Compound; Symmetry; System; Theory; Remark; Result
clean TiN(100) surface; -; "reaction MoO2Cl2 → MoO2Cl2* (between the inhibitors) at a full inhibitor layer of acetylacetone (enol) (bound by Hacac → C5H7O2* + ½ H2; 3.4 per nm²), less one molecule per cell,, 1.78 nm² supercell"; r2SCAN+rVV10; "not checked against measurements; the adsorbed precursor is ionized, so this holds only at about one per cell; the top may be a constrained point on the way into the layer"; ETS − EIS, with the adsorbed state as initial state (IS) 0.05 eV
polar Pca2₁ phase of ZrO2 with 12.5 cat.% Yb and compensating vacancies on 3.12% of O sites; -; stress-free, Zr28Yb4O62 SQS supercell, one configuration; LDA; "not checked against measurements; the polar phase is strongly distorted; uncertain, as one strain is very soft; the atoms moved further after the cell was relaxed, which leaves some stress"; "arithmetic mean of the Voigt and Reuss bulk moduli 207 GPa; Hill average of the shear modulus, μH 79 GPa"
surface dissociation step CH3NC(CH3)NCH* + * → CH3NC(CH3)NC* + H* on Co/Si-terminated CoSi(100); -; -; rev-vdW-DF2; "this method missed its lab check; the saddle has no imaginary mode on a rigid slab; a much lower path may exist"; transition-state energy relative to the adsorbed reactant 1.07 eV
elemental silicon; -; H_i–V_Si complex, charge -1, spin 1, about C3v symmetry, nucleus: Si with 4 Si at 2.36 to 2.37 Å, 2.37 Å from the atom with the most spin, mean of 6 alike; DD-PBE0 on HSE06 geometries; "the ground state is unsure; the isotropic part lacks core polarization"; "isotropic hyperfine constant a(²⁹Si) -10.1 MHz; anisotropic HF interaction constant b for ²⁹Si (defined by A∥ = a + 2b) -2.23 MHz"
gas-phase reaction ZnCl(NHtBu) → ZnCl(NH2) + Me2C=CH2; -; -; ωB97M-V//PBE0-D3(BJ); not checked against measurements; "ΔH^‡(298 K), single step 279.8 kJ mol⁻¹; one-step Gibbs energy of the transition state relative to the reactants at 298 K and 1 bar 280 kJ mol⁻¹; one-step Gibbs energy of the transition state relative to the reactants at 500 K and 1 bar 281 kJ mol⁻¹; one-step Gibbs energy of the transition state relative to the reactants at 700 K and 1 bar 282 kJ mol⁻¹"
gas-phase ion-pair formation e⁻ + i-C4H10 → iBu⁺ (rearranged) + H⁻ + e⁻; -; parent molecule: isobutane; B2GP-PLYP-D3(BJ)//ωB97X-D3(BJ); not checked against measurements; thermochemical onset at 0 K 10.18 eV
amorphous indium gallium oxide with an atomic In:Ga ratio of 2:1; -; "O atom (bonded to 3 In and 1 Ga; 3.37 Å from the defect) at interstitial H (charge +1; as a hydroxyl; nearest metals Ga at 2.5 Å, Ga at 2.6 Å, Ga at 2.6 Å, In at 2.8 Å and In at 2.9 Å)"; r2SCAN; "not checked against measurements; a learned potential made the glass; without the cell's charged background, about 0.2 eV higher per unit of positive charge; with the core hole its sign may differ"; "initial-state chemical shift of the O 1s binding energy from its mean in the defect-free film 0.01 eV; O 1s BE shift (initial state only, same atom, defective minus pristine) -0.06 eV"
O loss from adsorbed MoOCl2 to give MoCl2* and O* on β-Mo2N(001) with Mo/N termination; -; -; harmonic transition-state theory on rev-vdW-DF2; this method missed its lab check on barriers; "decadic logarithm of the forward rate coefficient in s⁻¹ at 200 °C 2.0; decadic logarithm of the forward rate coefficient in s⁻¹ at 300 °C 3.9; decadic logarithm of the forward rate coefficient in s⁻¹ at 400 °C 5.2; log10 of the site-normalized backward rate constant in s⁻¹ at unit coverages, 300 °C 7.4"
the aqueous equilibrium [Zr(OH)(H2O)6]³⁺ + H2O ⇌ [Zr(OH)2(H2O)6]²⁺ + H⁺; -; -; r2SCAN-D4/SMD//B3LYP-D4 with no outer waters and a literature proton hydration energy; "the same calculation in ωB97M-V/SMD missed its lab check; the method's mean absolute error on like measurements is 4.0 log units"; acid ionization constant (pK_a) at 25 °C -4.4
isolated neutral S–As atom pair; -; lowest state found, referenced to the free atoms; scalar-relativistic CCSD(T); not checked against measurements; "interaction energy at a separation of 0.4 Å 1914.5 eV; interaction energy at a separation of 0.45 Å 1411.3 eV; interaction energy at a separation of 0.5 Å 1057.4 eV; interaction energy at a separation of 0.6 Å 582.5 eV; interaction energy at a separation of 0.7 Å 335.7 eV; interaction energy at a separation of 0.8 Å 207.2 eV"
zircon-type ZrSiO4; -; N_O center, charge 0, spin 1/2, about Cs symmetry, nucleus: O with 1 Si at 1.63 Å and 2 Zr at 2.13 to 2.27 Å, 3.07 Å from the atom with the most spin, mean of 2 alike; r2SCAN on HSE06 geometries; -; "¹⁷O quadrupole coupling constant -2.49 MHz; spin density integrated over the atom's Voronoi cell 0.010 electrons"
gas-phase reaction HfCl2 → HfCl + Cl; -; -; a collision-limit estimate on ωB97M(2)//PBE0-D3(BJ); "not checked against measurements; spin-orbit coupling is treated only roughly"; "log10 of an upper bound on the high-pressure rate constant in s⁻¹ at 200 °C -41.5; log10 of an upper bound on the high-pressure rate constant in s⁻¹ at 300 °C -31.4; log10 of an upper bound on the high-pressure rate constant in s⁻¹ at 400 °C -24.3"
baddeleyite-type hafnium dioxide; -; Ca_Hf–C_O complex, charge +2, at a 3-fold site of O, C1 symmetry, local vibrational mode: the 2nd highest of 2, mainly a stretch of O-C; RPBE at r2SCAN's lattice; its lab check passed, but had no case like this; harmonic vibrational frequency 1111 cm^-1
nickel monoaluminide; Pm-3m; Ge diffusion by exchange with a vacancy, Al-substitutional, in a pair with V_Al, rich limits at Δμi = 0 or zero vacancy formation energy, whichever is reached first, without other compounds; r2SCAN; "this method missed its lab check; an upper bound; diffusion in real samples may be far faster"; "activation energy of diffusion with equilibrium vacancies, Ni-rich 2.82 eV; activation energy of diffusion with equilibrium vacancies, Al-rich 3.88 eV"
aqueous cleavage of the Si-H bond of Si-H at a corner of a ten-atom cage cut from silicon and capped with H, as on a (111) face (a cluster model of silicon) by OH⁻; -; with 3 extra explicit water molecules and 1 M etchant, via an associative route; r2SCAN-D4/SMD//B3LYP-D4; "this method missed its lab check; the change with temperature is unreliable"; base-10 logarithm of the per-bond Eyring rate in s⁻¹ at 80 °C and an etchant concentration of 1 mol L⁻¹ -0.7
a free-standing (001) film of 4 cation layers cut from α-PbO2-type (Pbcn) SnO2; -; indexed on a 4.7 × 5.7 × 5.2 Å cell, bare; r2SCAN+rVV10; "not checked against measurements; it may have no barrier to the lower form; only metastable"; "average bond distance in metal layer 1 counting from the face with the higher vacuum energy 2.044 Å; average bond distance in metal layer 2 counting from the face with the higher vacuum energy 2.057 Å; average bond distance in metal layer 3 counting from the face with the higher vacuum energy 2.063 Å; average bond distance in metal layer 4 counting from the face with the higher vacuum energy 2.041 Å"
Ru(0001) whose terrace holds 4.0 F atoms per nm²; -; etch step *RuF + *F → RuF2(g) (the Ru is an adatom, and takes F from the terrace), 1.01 nm² surface cell; RPBE//r2SCAN+rVV10; not checked against measurements; "reaction energy to the adsorbed products, before desorption 0.33 eV; reaction energy to the most stable adsorbed product state found 0.35 eV"
Ru-decorated Σ5 (310)[001] symmetric tilt GB in face-centred cubic Cu; -; Cu-site substitution, solute areal density 2.47 nm⁻²; PBEsol + Landauer transport; "the same calculation in r2SCAN missed its lab check on pure metals' clean boundaries; what a magnetic solute adds depends strongly on the functional; the functionals differ on the solute's moment; may not be converged; its magnetic state is unsure"; "spin-up resistance-area product 0.891 fΩ m²; spin-down channel area-specific resistance 0.891 fΩ m²"
antipolar Pbca phase of ZrO2 with 9.38% Ge substitution on the cation sublattice; -; stress-free, Zr29Ge3O64 SQS supercell, one configuration; HSE06 on r2SCAN+rVV10 geometries; not checked against measurements; computed electronic band gap (counting any defect levels) 4.92 eV
Ni(111) with adsorbed CH3C(CH2)OH; -; -; r2SCAN+rVV10//rev-vdW-DF2; the same calculation in rev-vdW-DF2 missed its lab check; "adsorption energy E_ads (negative = bound) -1.28 eV; formation energy relative to CH4(g), H2O(g) and H2(g) 2.44 eV"
boron nitride; P63mc; embedded four-layer slab with cubic stacking on (0001), for the two interfaces together; HSE06 on r2SCAN geometries; not checked against measurements; fault energy per unit area -455 mJ/m²
a free-standing (100) film of 2 cation layers cut from polar orthorhombic (Pca21) ZrO2; -; polar axis c, in-plane lattice relaxed, with areas as cut, bare; r2SCAN+rVV10; "this method missed its lab check; the film left that phase as it relaxed, and what it became depends on the search"; expansion (+) or contraction (−) of the 1–2 cation layer spacing relative to bulk (numbering starts at the outermost layer, both faces averaged) -8.5 %
a-InGaZnO (In:Ga:Zn = 10:1:1); -; O atom (bonded to 3 In at 2.10 to 2.13 Å), melt-quench model no. 1, without defects; r2SCAN with semicore states; "such values missed their lab check; a learned potential made the glass"; ¹⁷O quadrupolar coupling constant C_Q 6.05 MHz
alpha-aluminium oxide; R-3c; C_O–C_O complex, charge -2, atom: Al with 3 O at 1.83 to 1.92 Å and 2 C at 1.86 to 1.93 Å, 1.9 Å from the defect; r2SCAN ΔSCF; such values missed their lab check, which had only other elements; "Al 2p core-level shift (CLS) referenced to the ideal bulk crystal -2.88 eV; Al 2p BE shift due to initial-state effects, relative to the perfect lattice -2.51 eV; screening contribution to the Al 2p binding-energy shift with respect to the pristine crystal -0.37 eV"